DFT results

At the r2SCAN level, Tb$_5$Tl$_3$ (space group P6$_3$/mcm) shows a formation energy of -0.4 eV/atom. According to r²SCAN+rVV10, C$_{22}$H$_{12}$Cl$_2$N$_2$O (space group P$\bar{1}$) has a formation energy of 0.0 eV/atom. At the r2SCAN level, LiNb10O18 (space group P21/c) shows a formation energy of -2.7 eV/atom. At the r2SCAN level, Sr$_2$Ni$_2$Au (space group Immm) shows a formation energy of -0.2 eV/atom.